| Crystal | Space group | System | Functional | Result | experiment |
|---|---|---|---|---|---|
| wurtzite mercury(II) telluride | - | - | r²SCAN | density 7.648 g/cm³; mean distance to the nearest neighbour 2.848 Å; lattice constant a 4.644 Å; lattice constant c 7.629 Å; mean distance from Te to its 4 nearest neighbours 2.850 Å | HgTe (coloradoite, F-43m): density 8.07 g/cm³ (natural mineral, specific gravity) |
| hexagonal AgAuYTlO4 | P-6m2, no. 187 | m/n superlattice, m = 2, n = 2 | PBEsol | density 8.483 g/cm³; mean distance to the nearest neighbour 2.084 Å; lattice constant a 3.483 Å; lattice constant c 24.67 Å; mean distance from Y to its 6 nearest neighbours 2.256 Å; mean distance from Tl to its 6 nearest neighbours 2.293 Å | - |